Computed values

r2SCAN predicts that SrBiBS4 (P2_1/m) has an electron mass (along b) of 0.29 m_e, an electron mass (at 15° from the normal to the ab plane) of 0.83 m_e and an electron mass (at 15° from a) of 3.9 m_e.

r2SCAN gives Ag6Si2O7 (P2_1) an electron mass (along b) of 0.52 m_e, an electron mass (at 18° from the normal to the ab plane) of 0.53 m_e and an electron mass (at 18° from a) of 0.80 m_e.